Simulation summary

Measurements on SrY2Se4 (CaFe2O4 type, Pnma) find a density of 5 g/cm³ (X-ray density). We ran r²SCAN on SrY₂Se₄ (space group Fd3̄m) and found that its density is 4.266 g/cm³, its nearest-neighbor distance averaged over all atoms is 2.892 Å, its lattice constant a is 12.19 Å and its average distance from the Y site to its 6 nearest neighbors is 2.884 Å. When Na₃BrF₂ (space group P3̄m1) is calculated with B1WC, the volume is 16.5 Å³/atom. We ran MS-B86bl on Zr₂AgAl (space group P4/mmm) (+1.5% uniaxial deformation along [110], cell otherwise fixed) and found that its mean Fermi velocity ⟨vF⟩ is 3.549 10⁵ m/s, its strain energy per atom is 1.947 meV/atom and its stress along the uniaxial loading direction (positive for tension) is 2.272 GPa. When ordered In₀.₂Ga₀.₄Al₀.₄As (space group I4̄m2) is calculated with r²SCAN, the lowest ω_opt(Γ) (< 0 if imaginary) is 53.74 cm^-1.